{"compound": "ordered Cd₀.₂₅Mg₀.₂₅Zn₀.₅Se₀.₅S₀.₅", "space_group": "P3m1", "system": "periodic 2/2 multilayer", "method": "revPBE", "V/N [Å³/atom]": 25.3}
{"compound": "ordered Li₂InSb₀.₅As₀.₅", "space_group": "P4/mmm", "system": "periodic 1/1 multilayer", "method": "PBE+D3", "V/N [Å³/atom]": 18.5}
{"compound": "Fe₂CoRhN", "space_group": "P4/mmm", "system": "periodic 1/1 multilayer", "method": "DFT (PBEsol)", "calculated electronic band gap [eV]": 0.00}
{"compound": "ordered Hf₀.₂₅Ti₀.₂₅Zr₀.₅N", "space_group": "P-6m2", "system": "periodic 3/3 multilayer", "method": "PET-OMAD-S (machine-learned potential)", "V/N [Å³/atom]": 11.0}